{"formula": "HfO2:Lu (Pca2₁, 12.5% cation-site substitution, 3.12% of O sites vacant for charge balance)", "case": "unstressed, one Hf28Lu4O62 special quasi-random structure, single-domain, long axis labelled 1, positive 3 along the polarization relative to the fluorite parent phase", "xc": "DFT-r2SCAN", "remark": "not checked against measurements", "stiffness tensor element c44 [GPa]": 79, "stiffness tensor element c55 [GPa]": 63, "stiffness tensor element c66 [GPa]": 105}